Calculated properties

Compound  Case  Method  Result
isolated La⁰–Re⁰ atom pair  most stable electronic state found  scalar-relativistic r2SCAN  highest occupied orbital eigenvalue εH at 1.5 Å -3.70 eV; highest occupied orbital eigenvalue εH at 1.6 Å -3.20 eV; highest occupied orbital eigenvalue εH at 1.8 Å -3.23 eV; highest occupied orbital eigenvalue εH at 2 Å -3.28 eV; highest occupied orbital eigenvalue εH at 2.2 Å -3.47 eV
an isolated pair of neutral Ta and Hg atoms  lowest electronic state found  scalar-relativistic r2SCAN  highest occupied orbital eigenvalue εH at 0.45 Å -3.34 eV; highest occupied orbital eigenvalue εH at 0.5 Å -3.91 eV; highest occupied orbital eigenvalue εH at 0.6 Å -4.18 eV; highest occupied orbital eigenvalue εH at 0.7 Å -4.35 eV; highest occupied orbital eigenvalue εH at 0.8 Å -4.48 eV; highest occupied orbital eigenvalue εH at 0.9 Å -4.48 eV
isolated Ta⁰–Pb⁰ atom pair  most stable electronic state found  scalar-relativistic r2SCAN  highest occupied orbital eigenvalue εH at 0.45 Å -2.03 eV; highest occupied orbital eigenvalue εH at 0.5 Å -3.63 eV; highest occupied orbital eigenvalue εH at 0.6 Å -3.91 eV; highest occupied orbital eigenvalue εH at 0.7 Å -5.25 eV; highest occupied orbital eigenvalue εH at 0.8 Å -5.10 eV; highest occupied orbital eigenvalue εH at 0.9 Å -4.96 eV